Simulation summary

- SiOCH, modeled as methylated amorphous SiO₂ with 2.8 Si-CH₃ and 1.4 OH per nm², tris(acetylacetonato)ruthenium adsorbed on a full inhibitor layer of acetic acid (bound by AcOH + OH* → C2H3O2* + H2O; 0.7 per nm²), surface cell area 1.45 nm²: transition-state theory on r²SCAN+rVV10 (remark: not checked against measurements; crowded by its periodic images; one patch of a glass that a learned potential made; the slab may have a lower form; with estimated vibrations) Arrhenius activation energy for molecular desorption (250 °C) 0.91 eV, log10 of the prefactor of molecular desorption in s⁻¹ at 250 °C 19.3, log10(k_des/s⁻¹) for molecular desorption at 150 °C 8.4, log10(k_des/s⁻¹) for molecular desorption at 250 °C 10.5, log10(k_des/s⁻¹) for molecular desorption at 350 °C 11.9
- amorphous Si₃N₄ with surface densities of 4.3 NH₂ and 4.3 NH per nm², (2,4-dimethylpentadienyl)(ethylcyclopentadienyl)ruthenium adsorbed, surface cell area 1.16 nm²: transition-state theory on r²SCAN+rVV10 (remark: not checked against measurements; one patch of a glass that a learned potential made; the slab has a lower form) Arrhenius activation energy for molecular desorption (250 °C) 0.85 eV, log10 of the prefactor of molecular desorption in s⁻¹ at 250 °C 18.1, log10(k_des/s⁻¹) for molecular desorption at 150 °C 7.9, log10(k_des/s⁻¹) for molecular desorption at 250 °C 9.9, log10(k_des/s⁻¹) for molecular desorption at 350 °C 11.2, log10(k_des/s⁻¹) for molecular desorption at 450 °C 12.1